First-principles data

formula, symmetry, case, method, remark, result
wurtzite zinc oxide(10-10) surface, -, 11.2 Å film, DFT (r2SCAN), -, surface energy 1.12 J/m²
Ti2ZrN3, P-3m1, "point defect Mn_Ti, 1 in 8", DFT (PBE), -, density of states within about 0.4 eV of the Fermi level 0.437 states/eV per atom; spin polarisation near the Fermi level 9.95 %; net spin moment of the cell 3.865 μB; largest spin moment on one atom 3.784 μB
GaAlP2, P-4m2, -, revPBE, -, energy of mixing from GaP and AlP in the F-43m structure 2.126 meV/atom
TiHfN2Cl2, Pmm2, "freestanding sheet, 2 layers", PBE+D3(BJ), doubtful, electron affinity 5.02 eV
CrB-type CaSi, Cmcm, "(100) surface, 6.7 Å film", DFT (PBEsol), -, surface energy 1.14 J/m²
ScInN2, P4/mmm, "(110) surface, 9.2 Å film", r2SCAN+SOC, -, ionization energy 3.95 eV
InAlSc4N6(010) surface, C2/m, 4.7 Å film, CHGNet 0.3.0 (machine-learned potential), -, surface energy 1.51 J/m²
Zr4CN3(010) surface, C2/m, 8.1 Å film, DFT (r2SCAN), doubtful: it includes the strain energy of another functional's geometry, surface energy 3.02 J/m²
FeCo2, P-3m1, "(0001) surface, 6.1 Å film", DFT (PBE), -, density of states within about 0.2 eV of the Fermi level 1.159 states/eV per atom; spin polarisation near the Fermi level -49.03 %; largest spin moment on one atom 2.380 μB
indium(III) bromide, C2/m, "freestanding sheet, 2 layers", DFT-LDA, -, electron affinity 4.43 eV
Mg2PBr, R3m, "(11-20) surface, 16.9 Å film", DFT (PBE), -, ionization energy 5.03 eV
MgCaC4(010) surface, Cm, 7.4 Å film, DFT (PBE), -, mean distance to the nearest neighbour 1.607 Å; distance between the film's outermost nuclei 6.178 Å; shortest distance between two atoms 1.254 Å